{"compound": "Y7Te8I5", "space_group": "Imm2", "method": "r2SCAN+rVV10", "D_calc [g/cm³]": 4.40, "atomisation energy per atom [eV/atom]": 4.49}
{"compound": "gadolinium gallium uranium oxide GdGaUO6", "space_group": "P21", "method": "DFT (r2SCAN)", "enthalpy of formation [eV/atom]": -3.04}
{"compound": "Li2Ga7", "space_group": "R3m", "method": "DFT (r2SCAN)", "volume [A^3/atom]": 18.9}
{"compound": "TaMo", "space_group": "Pm-3m", "method": "DFT (r2SCAN)", "volume [A^3/atom]": 16.6}
{"compound": "TiVO3", "space_group": "R-3", "method": "DFT (r2SCAN)", "D_calc [g/cm³]": 4.74, "formation energy ΔEcp relative to the most competing phases [meV atom⁻¹]": -38, "atomisation energy per atom [eV/atom]": 6.56}
{"compound": "AuSiAs", "space_group": "R3m", "method": "r2SCAN+rVV10", "shear modulus [GPa]": 34, "elastic modulus [GPa]": 89}
{"compound": "cesium platinum sulfide Cs2PtS2", "space_group": "Immm", "method": "DFT-PBE", "D_calc [g/cm³]": 5.82, "formation energy ΔEcp relative to the most competing phases [meV atom⁻¹]": -46, "atomisation energy per atom [eV/atom]": 3.53}
{"compound": "La13Ni2Al4", "space_group": "Immm", "method": "DFT (r2SCAN)", "D_calc [g/cm³]": 5.56, "atomisation energy per atom [eV/atom]": 4.09, "DOS(EF) [per eV per atom]": 1.097}
{"compound": "rhodium antimonide Rh9Sb10", "space_group": "C2/m", "method": "DFT-PBE", "enthalpy of formation [eV/atom]": -0.43}
{"compound": "dirubidium peroxide (Rb2O2)", "space_group": "P-62m", "method": "DFT (r2SCAN)", "volume [A^3/atom]": 21.0}
{"compound": "Ca2TeSe", "space_group": "R-3m", "method": "DFT (r2SCAN)", "enthalpy of formation [eV/atom]": -2.10}
{"compound": "yttrium iron cadmium antimonide Y3FeCd3Sb2", "space_group": "P-62m", "method": "DFT-PBE", "net magnetization [μ_B/atom]": 0.00}
{"compound": "spinel MgRh2O4", "space_group": "Fd-3m", "system": "no spin", "method": "DFT-PBE", "D_calc [g/cm³]": 6.09, "atomisation energy per atom [eV/atom]": 4.89}
{"compound": "strontium silver phosphide SrAgP", "space_group": "P63/mmc", "method": "hybrid DFT (HSE06)", "calculated band-gap energy [eV]": 0.89}
{"compound": "strontium yttrium iron oxide SrYFeO4", "space_group": "P4/nmm", "method": "r2SCAN+U", "volume [A^3/atom]": 12.9}
{"compound": "2H-tungsten(IV) sulfide", "space_group": "P63/mmc", "method": "DFT (r2SCAN)", "calculated band-gap energy [eV]": 1.37, "expt.": "band gap = 1.4 eV (indirect, bulk)"}
{"compound": "KOs(PO4)2", "space_group": "C2/m", "method": "hybrid DFT (HSE06)", "site magnetic moment (max.) [Bohr magnetons]": 1.37, "μ0M [T]": 0.00, "energy gain of the FM state over the most stable alternative spin configuration [meV per magnetic atom]": -43}
{"compound": "Zr-Ta-V compound Zr3Ta5V16", "space_group": "P3m1", "method": "DFT (r2SCAN)", "enthalpy of formation [eV/atom]": -0.04}
{"compound": "strontium nickel platinum oxide Sr3NiPtO6", "space_group": "R-3c", "method": "DFT (r2SCAN)", "enthalpy of formation [eV/atom]": -2.14}
{"compound": "strontium nickel ruthenium oxide Sr3NiRu2O9", "space_group": "C2/c", "method": "DFT (r2SCAN)", "net magnetization [μ_B/atom]": 0.00}
{"compound": "Li2MnF4", "space_group": "C2/m", "method": "r2SCAN+U", "site magnetic moment (max.) [Bohr magnetons]": 4.28, "μ0M [T]": 0.00, "energy gain of the FM state over the most stable alternative spin configuration [meV per magnetic atom]": -7}
{"compound": "potassium magnesium tin selenide K2MgSnSe4", "space_group": "I-42m", "method": "HSEsol", "volume [A^3/atom]": 27.3}
{"compound": "Bi2O2IBr", "space_group": "P4/nmm", "method": "HSE06+D3", "volume [A^3/atom]": 21.6}
{"compound": "Eu3(AsO4)2", "space_group": "R-3m", "method": "HISS", "calculated Eg (HISS) [eV]": 2.94, "calculated smallest vertical gap relative to the band gap Eg, both from HISS [eV]": 0.02}